- CdCuO2 in P4/mmm: PET-OMat-S (machine-learned potential) shear modulus (Hill average) 31.07 GPa, Young's modulus (Hill average) 86.78 GPa, elastic constant C11 178.1 GPa, elastic constant C12 118.8 GPa, elastic constant C13 118.7 GPa, elastic constant C33 190.6 GPa